According to r2SCAN meta-GGA, Sc₄SiTeSe₂ (P2/m) has a single-crystal elastic constant C11 of 138 GPa, a single-crystal elastic constant C12 of 43.0 GPa, a single-crystal elastic constant C13 of 49.3 GPa, a single-crystal elastic constant C22 of 142 GPa, a single-crystal elastic constant C23 of 52.6 GPa and a single-crystal elastic constant C33 of 132 GPa. At the r2SCAN meta-GGA level, LaCe₅N₆ (C2/m) shows a single-crystal elastic constant C46 of 2.7 GPa. At the r2SCAN meta-GGA level, NaNS₂O₄F₂ (P2₁/c) shows a single-crystal elastic constant C46 of -0.5 GPa. At the r2SCAN+U level, Li₂NiO₂ (Immm) shows a single-crystal elastic constant C44 of 24.0 GPa, a single-crystal elastic constant C55 of 97.3 GPa and a single-crystal elastic constant C66 of 38.9 GPa.